Computed values

1. HfNI$_{3}$* dissociation to HfNI$_{2}$* + I* on the HfN(100) surface exposing both Hf and N: rev-vdW-DF2 (remark: this method missed its lab check; the saddle has no imaginary mode on a rigid slab) forward activation barrier from the adsorbed reactant 0.32 eV